crystal, symmetry, system, functional, remark, result
hexagonal GaN, -, "O–P complex (ON–PN), in the q = +1 charge state", r2SCAN, "such values missed their lab check, which had only other elements", "Ga 2p binding energy shift relative to defect-free bulk in the initial-state approximation (single atom 1.4 Å from the defect centre) 0.92 eV; Ga 2p binding energy shift relative to defect-free bulk in the initial-state approximation (single atom 2.4 Å from the defect centre) 0.51 eV; Ga 2p core-electron binding energy shift ΔCEBE referenced to defect-free bulk (initial-state model, mean of 2 atoms at a distance of 2.5 Å from the defect centre) 0.86 eV; Ga 2p core-electron binding energy shift ΔCEBE referenced to defect-free bulk (initial-state model, mean of 2 atoms at a distance of 3.4 Å from the defect centre) 0.41 eV; Ga 2p binding energy shift relative to defect-free bulk in the initial-state approximation (single atom 3.5 Å from the defect centre) 0.77 eV"
β-Ga2O3, -, "S–O complex (S_O–O_i), net charge 0, at the O lattice position having 3 Ga atoms 1.84 to 1.94 Å away", r2SCAN, "such values missed their lab check, which had only other elements", "Ga 2p BE(defective) − BE(pristine), initial state only, 2-atom mean for the lower-valued of 2 kinds of site at 2.5 Å from the defect centre -0.33 eV; Ga 2p BE(defective) − BE(pristine), initial state only, 2-atom mean for the higher-valued of 2 kinds of site at 2.5 Å from the defect centre 0.33 eV; Ga 2p binding energy shift relative to defect-free bulk in the initial-state approximation (single atom 2.7 Å from the defect centre) 0.70 eV; Ga 2p binding energy shift relative to defect-free bulk in the initial-state approximation (single atom 3.1 Å from the defect centre) 0.05 eV"
zinc-blende GaAs, -, "O–Si complex (OAs–SiAs), in the q = 0 charge state", r2SCAN, "such values missed their lab check, which had only other elements; one k-point can split like atoms by about 0.3 eV", "Ga 2p binding energy shift relative to defect-free bulk in the initial-state approximation (single atom 1.9 Å from the defect centre) 0.16 eV; Ga 2p core-electron binding energy shift ΔCEBE referenced to defect-free bulk (initial-state model, mean of 2 atoms at a distance of 2.8 Å from the defect centre) 0.61 eV; Ga 2p core-electron binding energy shift ΔCEBE referenced to defect-free bulk (initial-state model, mean of 2 atoms at a distance of 3.2 Å from the defect centre) -0.46 eV; Ga 2p binding energy shift relative to defect-free bulk in the initial-state approximation (single atom 3.9 Å from the defect centre) 0.65 eV; Ga 2p binding energy shift relative to defect-free bulk in the initial-state approximation (single atom 4.4 Å from the defect centre) -0.38 eV"
InGaZnO4, P2/m, "Mg–O complex (Mg_Zn–O_i), row-ordered Ga/Zn, charge state +2", r2SCAN, "such values missed their lab check, which had only other elements", Ga 2p binding energy shift relative to defect-free bulk in the initial-state approximation (single atom 3.0 Å from the defect centre) 0.94 eV; Zn 2p binding energy shift relative to defect-free bulk in the initial-state approximation (single atom 3.1 Å from the defect centre) 1.06 eV; In 3d binding energy shift relative to defect-free bulk in the initial-state approximation (single atom 3.2 Å from the defect centre) 0.74 eV; In 3d binding energy shift relative to defect-free bulk in the initial-state approximation (single atom 3.4 Å from the defect centre) 0.95 eV; Ga 2p binding energy shift relative to defect-free bulk in the initial-state approximation (single atom 3.8 Å from the defect centre) 0.62 eV; Zn 2p binding energy shift relative to defect-free bulk in the initial-state approximation (single atom 4.0 Å from the defect centre) 0.67 eV
CuAu-I ordered InGaAs2, P-4m2, "interstitial H, In and Ga in alternate (001) planes (the real alloy is mostly random), charge +1", r2SCAN, "such values missed their lab check, which had only other elements; one k-point can split like atoms by about 0.3 eV", "Ga 2p binding energy shift relative to defect-free bulk in the initial-state approximation (single atom 2.0 Å from the defect centre) 0.66 eV; Ga 2p binding energy shift relative to defect-free bulk in the initial-state approximation (single atom 3.1 Å from the defect centre) 0.16 eV; In 3d binding energy shift relative to defect-free bulk in the initial-state approximation (single atom 3.3 Å from the defect centre) 0.24 eV; In 3d binding energy shift relative to defect-free bulk in the initial-state approximation (single atom 3.4 Å from the defect centre) 0.24 eV; In 3d core-electron binding energy shift ΔCEBE referenced to defect-free bulk (initial-state model, mean of 2 atoms at a distance of 4.2 Å from the defect centre) 0.27 eV; Ga 2p binding energy shift relative to defect-free bulk in the initial-state approximation (single atom 4.4 Å from the defect centre) 0.26 eV"